DFT results

AlN [P63mc], wurtzite structure, in hydrostatic tension
functional: r²SCAN
triaxial modulus 3B (three times the bulk modulus): 635 GPa